Calculated properties

Crystal & Space group & Case & Method & Remark & Isotropic hyperfine coupling constant a$_{iso}$ of ⁴³Ca [MHz] & Anisotropic ⁴³Ca hyperfine constant b (A∥ = a + 2b) [MHz] \\
\hline
β-gallia & - & Li at an interstitial site complexed with a Ca atom occupying a Ga lattice site, charge +1, spin 1/2, on the Ga site with 6 O at a mean 2.00 Å, about C1 symmetry, nucleus: Ca with 6 O at 2.14 to 2.31 Å, part of the defect, 2.31 Å from the atom with the most spin & PBEsol on HSE06 geometries & the isotropic part lacks core polarization & 2.19 & -0.23 \\
wurtzite GaN & P63mc & Ca on Ga's site next to Fe on Ga's site, charge 0, spin 2, about Cs symmetry, nucleus: Ca with 4 N at 2.21 to 2.28 Å, part of the defect, 3.15 Å from the atom with the most spin & PBEsol on HSE06 geometries & the isotropic part lacks core polarization & -0.79 & 0.14 \\
alpha-Al2O3 & R-3c & Ca on Al's site next to interstitial H, charge +1, spin 1/2, about C1 symmetry, nucleus: Ca with 7 O at 2.08 to 2.89 Å and 1 H at 2.15 Å, part of the defect, 3.99 Å from the atom with the most spin & r2SCAN on HSE06 geometries & the isotropic part lacks core polarization & -12.8 & -3.52 \\